DFT results

formula & space group & functional & E$_{f}$ [eV/atom] \\
\hline
Mg$_{4}$IrCuSn$_{2}$ & P$\bar{6}$m2 & PET-OMAD-S (machine-learned potential) & -0.26 \\
CoPd3Ni8 & C2/m & PET-OMat-S (machine-learned potential) & 0.04 \\